At the r2SCAN level, Ga3AlNAs3 [No. 156] shows a B0 of 83 GPa.
At the r2SCAN+D3(BJ) level, cuprous telluride [No. 63] shows a B0 of 31 GPa.
At the PBEsol level, TiTaCo4Ni2 [Pmm2] shows a B0 of 234 GPa.
At the SevenNet-0 (machine-learned potential) level, Mn4CrSi3 [No. 140] shows a B0 of 157 GPa.
According to PET-OMat-S (machine-learned potential), Fe7RhNi2 [No. 156] has a B0 of 119 GPa.
According to PBEsol, MgV2O4 [No. 227] (at the lattice parameters of MgCo2O4) has a B0 of 247 GPa.
At the r2SCAN+rVV10 level, Sn2TiS6 [P-31m] shows a B0 of 36 GPa.
According to PBEsol, BaMoSe3 [No. 221] has a B0 of 80 GPa.